First-principles data

With rev-vdW-DF2, we obtain for the reaction SiBr3Cl* → SiBr3* + Cl* on Si-terminated ZrSi2(021) (axes c < a < b) (remark: DFT didn't follow the whole path) a Cl-Si distance in the transition state (breaking bond) of 2.06 Å, a magnitude of the transition state's imaginary frequency (rigid slab) of 60 cm-1, a net Bader charge on the adsorbate in the transition state of -0.18 e and a zero-point correction to the forward barrier of -0.02 eV.